DFT results

amorphous InGaZnO4, Zn atom (bonded to 5 O; 3.82 Å from the defect) at an O vacancy holding one H (charge +1; as H on metal; the missing O was bonded to 2 In, 1 Ga and 1 Zn; nearest metals Ga at 1.7 Å, In at 2.4 Å, Zn at 2.6 Å, In at 2.8 Å and Zn at 3.2 Å); DFT (r2SCAN) (remark: not checked against measurements; a learned potential made the glass; without the cell's charged background, about 0.2 eV higher per unit of positive charge; with the core hole its sign may differ); initial-state Zn 1s binding-energy shift (relative to its element's mean in the defect-free film): -0.04 eV; initial-state Zn 1s binding-energy shift (relative to the same atom without the defect): 0.11 eV